loss of one H atom from adsorbed H$_{2}$O to the Ru(10$\bar{1}$1) surface, leaving OH* and H* | harmonic transition-state theory on r2SCAN+rVV10//rev-vdW-DF2 (remark: the same calculation in rev-vdW-DF2 missed its lab check on barriers) | log10 k$_{fwd}$ (s⁻¹) at 200 °C 6.9 | log10 k$_{fwd}$ (s⁻¹) at 300 °C 7.8 | log10 k$_{fwd}$ (s⁻¹) at 400 °C 8.4 | 300 °C reverse rate constant per site at unit coverages, log10(k/s⁻¹) -0.4 | base-10 logarithm of the reactive sticking coefficient at 300 °C -0.8
the reaction CH3NCH2* + O* → CH3NCH* + OH* on Mo(111) | harmonic transition-state theory on rev-vdW-DF2 (remark: this method missed its lab check on barriers) | log10 of the site-normalized forward rate constant in s⁻¹ at unit coverages, 200 °C 3.4 | log10 of the site-normalized forward rate constant in s⁻¹ at unit coverages, 300 °C 5.1 | log10 of the site-normalized forward rate constant in s⁻¹ at unit coverages, 400 °C 6.3 | 300 °C reverse rate constant per site at unit coverages, log10(k/s⁻¹) 8.2
the reaction cyclo[CCHCHCHCHCH]* → cyclo[CCCHCHCHCH]* + H* on Ir(211) | harmonic transition-state theory on optB88-vdW//rev-vdW-DF2 (remark: the same calculation in rev-vdW-DF2 missed its lab check on barriers) | log10 k$_{fwd}$ (s⁻¹) at 200 °C 3.6 | log10 k$_{fwd}$ (s⁻¹) at 300 °C 5.2 | log10 k$_{fwd}$ (s⁻¹) at 400 °C 6.4 | 300 °C reverse rate constant per site at unit coverages, log10(k/s⁻¹) 4.0
loss of one H atom from adsorbed HCOOH to the Rh(111) surface, leaving HCOO* and H* | harmonic transition-state theory on optB88-vdW//rev-vdW-DF2 (remark: the same calculation in rev-vdW-DF2 missed its lab check on barriers) | log10 k$_{fwd}$ (s⁻¹) at 200 °C 10.4 | log10 k$_{fwd}$ (s⁻¹) at 300 °C 10.9 | log10 k$_{fwd}$ (s⁻¹) at 400 °C 11.2 | 300 °C reverse rate constant per site at unit coverages, log10(k/s⁻¹) 5.4 | base-10 logarithm of the reactive sticking coefficient at 300 °C 0.0